{"compound": "NiOs2O6", "space_group": "R3", "method": "r²SCAN+U", "density ρ [g/cm3]": 8.95, "energy relative to competing phases [meV atom⁻¹]": 101}